Computed values

β-Si3N4(0001) surface with 6.0 NH2 groups and 6.0 NH groups per nm², etch step (*N)2(*NH)Si(OCH3) + HCl(g) → (*N)2(*NH)SiCl + CH3OH(g) (HCl replacing OCH3), in-plane cell area of 1.50 nm² | rev-vdW-DF2//r²SCAN+rVV10 (remark: r2SCAN+rVV10 missed its lab check on barriers; a higher saddle may lie on the way; the saddle may be that of another motion) | transition state energy ETS referenced to the free reactants 1.14 eV | backward barrier from the surface-bound products 1.44 eV
amorphous carbon-doped silicon oxide (SiCOH) with a methyl/Si molar ratio of unity (represented by Si22C22O33H66), reaction Si-CH3 + CH3OH → Si-OCH3 + CH4 of one molecule with one Si-CH3 bond, one site picked for a low-lying TS, d(Si–C) = 1.85 Å, attacked Si bound to 2 O + 2 C, leaving C to 3 H + 1 Si, ∠Si–C–X = 111°, 111°, 112° | r²SCAN+rVV10 (remark: barely checked against measurements; the glass is a bond-switching model; probably about 0.2 eV too low, to judge by coupled cluster on molecules) | energy of the transition state with respect to the separated reactants (free molecule and glass) 1.43 eV | E_act with respect to the molecule's most favorable state next to the bond 1.82 eV
vitreous GeSe, reaction Ge-Se + H2O → Ge-OH + H-Se of one molecule with one Ge-Se bond, one selected typical bond of 2.37 Å, first shell of 2 Se and 2 Ge around the attacked Ge and 2 Ge around the departing Se, whose bond angle is 107° | r²SCAN on r²SCAN+rVV10 geometries (remark: barely checked against measurements; a learned potential made the glass; probably about 0.2 eV too low, to judge by coupled cluster on molecules; the highest of 2 saddles) | energy of the transition state with respect to the separated reactants (free molecule and glass) 1.69 eV
α-cristobalite SiO2(101) terminated by 4.9 non-geminal single silanol groups per nm², reaction O-Sc(C5H5)2* + O3 → O-Sc(C5H5)(C5H5O3)* (oxidant's insertion; following O-H* + ScCp3 → O-Sc(C5H5)2* + CpH; the grafted Sc is bonded to one O and one OH of the surface), surface supercell of 1.63 nm² | HSE06-D3(BJ)//r²SCAN+rVV10 (remark: not checked against measurements; one determinant describes ozone poorly) | relative energy of the transition state (zero = separated reactants) -0.08 eV | activation energy of the reverse reaction 1.33 eV
vitreous As2Se3, reaction As-Se + H2 → As-H + H-Se of one molecule with one As-Se bond, search over bonds of this kind, lowest result | r²SCAN+rVV10 (remark: barely checked against measurements; a learned potential made the glass; probably about 0.2 eV too low, to judge by coupled cluster on molecules) | energy of the transition state with respect to the separated reactants (free molecule and glass) 1.10 eV
vitreous Zr2Al2O7, reaction Zr-O + NH3 → Zr-NH2 + H-O of one molecule with one Zr-O bond, site-averaged over 3 representative bonds | r²SCAN on r²SCAN+rVV10 geometries (remark: barely checked against measurements; a learned potential made the glass; probably about 0.2 eV too low, to judge by coupled cluster on molecules; the search is unsure in glasses with a metal; at some sites the attacked bond doesn't fully break; at some sites it includes a lasting rearrangement of the glass) | energy of the transition state with respect to the separated reactants (free molecule and glass) 3.83 eV
hydroxylated β-Ga2O3(010), with 5.8 terminal OH and 5.8 bridging OH per nm², reaction O-H* + WF6 → O-WF5* + HF (first ligand exchange), 1.37 nm² cell | ωB97M-V//r²SCAN+rVV10 (remark: r2SCAN+rVV10 missed its lab check on barriers; a higher saddle may lie on the way; a lower path may exist) | relative energy of the transition state (zero = separated reactants) -0.41 eV | activation energy of the reverse reaction starting from an intermediate 0.77 eV | max(Ej − Ei) over all states i and later states j of the reaction path, including the desorbed state 0.68 eV
vitreous AlN, reaction Al-N + H2S → Al-SH + H-N of one molecule with one Al-N bond, at one 1.81 Å bond picked for a low transition state and for a low product, with the attacked Al bonded to 4 N, and the leaving N to 4 Al at angles of 86°, 109° and 126° to the bond | PBE0-D3(BJ) on r²SCAN+rVV10 geometries (remark: barely checked against measurements; a learned potential made the glass; other bonds change too; probably about 0.2 eV too low, to judge by coupled cluster on molecules; the search is unsure in glasses with a metal; the attacked bond doesn't fully break) | energy of the transition state with respect to the separated reactants (free molecule and glass) 1.39 eV | E_act with respect to the molecule's most favorable state next to the bond 0.61 eV
GaN (000-1) face covered with adsorbed hydrogen, reaction SiH2(g) + H* → SiH3* (insertion in a surface bond) at a surface N atom, 75% H coverage of the top-layer atoms, lateral cell area 1.05 nm² | HSE06-D3(BJ)//r²SCAN+rVV10 (remark: not checked against measurements; a structure isn't fully relaxed) | relative energy of the transition state (zero = separated reactants) 0.17 eV
silicon oxycarbide (amorphous, 9 at% C, 0 at% H, model formula Si42C10O64), reaction Si-C + CH3OH → Si-OCH3 + H-C of one molecule with one Si-C bond, local geometry of one 2.05 Å bond selected for an energetically low transition state: target Si linked to 2 O and 2 C, outgoing C to 4 Si with back bonds at 100°, 101° and 113° to the reacting bond | r²SCAN on r²SCAN+rVV10 geometries (remark: barely checked against measurements; the glass is a bond-switching model; probably about 0.2 eV too low, to judge by coupled cluster on molecules) | energy of the transition state with respect to the separated reactants (free molecule and glass) 0.60 eV | E_act with respect to the molecule's most favorable state next to the bond 0.81 eV
Si(100)-(2×1):Cl with one Cl per dimer atom, etch step (*Si)2(*SiCl)Si• + Cl2(g) → (*Si)2(*SiCl)SiCl + Cl(g) (the dangling bond taking Cl from Cl2), in-plane cell area of 1.18 nm² | rev-vdW-DF2//r²SCAN+rVV10 (remark: r2SCAN+rVV10 missed its lab check on barriers; a higher saddle may lie on the way; semilocal DFT tends to lower or remove radicals' barriers; without the halogen atom's spin-orbit coupling) | transition state energy ETS referenced to the free reactants -0.27 eV
boron-doped amorphous silica (4 B per 15 Si, Si30B8O72 supercell), reaction B-O + HCl → B-Cl + H-O of one molecule with one B-O bond, for cleavage of an individual 1.37 Å B–O bond chosen for a low-lying transition state, target B bearing 3 O, departing O shared by 1 B and 1 Si, bridging angle 130° | rev-vdW-DF2 on r²SCAN+rVV10 geometries (remark: barely checked against measurements; the glass is a bond-switching model; probably about 0.2 eV too low, to judge by coupled cluster on molecules; the attacked bond doesn't fully break) | energy of the transition state with respect to the separated reactants (free molecule and glass) 0.45 eV | E_act with respect to the molecule's most favorable state next to the bond 0.90 eV
silicon-rich a-SiN:H ([H] = 13 at.%, cell composition Si52N56H16), reaction Si-Si + H2 → Si-H + H-Si of one molecule with one Si-Si bond, at one 2.37 Å bond picked as typical, with the attacked Si bonded to 2 N and 2 Si, and the leaving Si to 1 H, 2 N and 1 Si at angles of 100°, 114° and 119° to the bond | PBE0-D3(BJ) on r²SCAN+rVV10 geometries (remark: barely checked against measurements; the glass is a bond-switching model; other bonds change too; probably about 0.2 eV too low, to judge by coupled cluster on molecules; the highest of 2 saddles; a higher saddle may lie on the way) | energy of the transition state with respect to the separated reactants (free molecule and glass) 2.67 eV | E_act with respect to the molecule's most favorable state next to the bond 2.84 eV
vitreous ZrSiO4, reaction Si-O + H2 → Si-H + H-O of one molecule with one Si-O bond, at a typical Si–O–Si linkage of 120°, breaking bond 1.64 Å, target Si bonded to 4 O, leaving O to 2 Si | rev-vdW-DF2 on r²SCAN+rVV10 geometries (remark: barely checked against measurements; a learned potential made the glass; other bonds change too; probably about 0.2 eV too low, to judge by coupled cluster on molecules; the search is unsure in glasses with a metal; the highest of 2 saddles) | energy of the transition state with respect to the separated reactants (free molecule and glass) 2.33 eV | E_act with respect to the molecule's most favorable state next to the bond 2.22 eV
amorphous InGaZnO4, reaction Ga-O + H2O → Ga-OH + H-O of one molecule with one Ga-O bond, at one 1.84 Å bond picked as typical, with the attacked Ga bonded to 4 O, and the leaving O to 2 Ga and 1 Zn at angles of 115° and 122° to the bond | r²SCAN on r²SCAN+rVV10 geometries (remark: barely checked against measurements; a learned potential made the glass; other bonds change too; probably about 0.2 eV too low, to judge by coupled cluster on molecules; the search is unsure in glasses with a metal; the attacked bond doesn't fully break; a higher saddle may lie on the way) | energy of the transition state with respect to the separated reactants (free molecule and glass) 1.77 eV
vitreous Al2SiO5, reaction Al-O + HBr → Al-Br + H-O of one molecule with one Al-O bond, search over bonds of this kind, lowest result | PBE0-D3(BJ) on r²SCAN+rVV10 geometries (remark: barely checked against measurements; a learned potential made the glass; probably about 0.2 eV too low, to judge by coupled cluster on molecules; the search is unsure in glasses with a metal; the molecule may have easier ways to react) | energy of the transition state with respect to the separated reactants (free molecule and glass) -0.23 eV